DFT results

Task: estimate the vdW-DF2 result for CF2 on unpassivated, bare Ir(111) (undissociated, 0.98 molecules/nm²).
Answer: shortest bond from adsorbate C to surface Ir 2.10 Å